{"compound": "CoAu2O2", "space_group": "P-3m1, no. 164", "method": "r²SCAN", "calculated bandgap energy [eV]": 0.00}